DFT-LDA gives PdPtAuTa (I-4m2) an enthalpy of formation of -0.42 eV per atom.
r²SCAN predicts that NbCu3S3Se (R3m) has an enthalpy of formation of -0.71 eV per atom.
WC predicts that RhLi2O2F (P-3m1) (remark: doubtful: it includes the strain energy of another functional's geometry) has an enthalpy of formation of -1.78 eV per atom.
SOGGA11 gives PbSr4Se5 (I4/m) an enthalpy of formation of -1.64 eV per atom.
MACE-MPA-0 (machine-learned potential) gives TiHf3P4 (P3m1) an enthalpy of formation of -1.25 eV per atom.
GGA-PBEsol predicts that Ga2In5Sb3As4 (R3m) has an enthalpy of formation of -0.13 eV per atom.
r²SCAN predicts that AuMoZrHf (F-43m) has an enthalpy of formation of -0.28 eV per atom.
r2SCAN+rVV10 gives tungsten diboride (R-3m) an enthalpy of formation of -0.35 eV per atom.
optPBE-vdW predicts that Ti2ZnSn (I-4m2) has an enthalpy of formation of -0.21 eV per atom.
GGA-PBEsol predicts that NaF2H (P63/mmc) has an enthalpy of formation of -2.29 eV per atom. In experiments on NaF2H (R-3m), the formation enthalpy is -920.27 kJ/mol (298 K).
SCAN predicts that IrGe2 (Pnnm) (remark: doubtful: it includes the strain energy of another functional's geometry) has an enthalpy of formation of -0.33 eV per atom.
r²SCAN predicts that SnGe7Pb4 (P3m1) has an enthalpy of formation of 0.24 eV per atom.
RPA@r2SCAN predicts that MgZnS2 (P-4m2) has an enthalpy of formation of -1.42 eV per atom.
HSE gives BiLuLi2Te4 (P2/m) an enthalpy of formation of -1.01 eV per atom.
vdW-DF2 predicts that Al2GaNP2 (Imm2) has an enthalpy of formation of -0.73 eV per atom.
optB88-vdW gives Al2Pt3Ca (P6/mmm) an enthalpy of formation of -1.08 eV per atom.
HSE gives GaNbSc2C (P4/mmm) an enthalpy of formation of -0.61 eV per atom.
WC predicts that AlIn4P5 (I-4m2) (remark: doubtful: it includes the strain energy of another functional's geometry) has an enthalpy of formation of -0.27 eV per atom.
SevenNet-0 (machine-learned potential) predicts that Hg2Zn2TeS3 (Cm) has an enthalpy of formation of -0.39 eV per atom.
HSE predicts that TaMn3Ge2C2 (P3m1) (remark: doubtful) has an enthalpy of formation of 0.03 eV per atom.
r²SCAN gives AgAuRhY (Pmmm) an enthalpy of formation of -0.59 eV per atom.
BEEF-vdW gives Ge2Zn3O5 (Cm) an enthalpy of formation of -1.26 eV per atom.
MS-B86bl predicts that ZnMg3Ni6W2 (I4mm) has an enthalpy of formation of -0.07 eV per atom.
DFT-LDA gives AuAgCs2Te2 (P-6m2) (remark: doubtful: it includes the strain energy of another functional's geometry) an enthalpy of formation of -0.64 eV per atom.